Computed values

PBEsol+SOC predicts that AgFeS2 (I-4) (remark: doubtful: the gap is so narrow that the bands may be crossed or inverted) has a computed minimum direct band gap of 0.416 eV.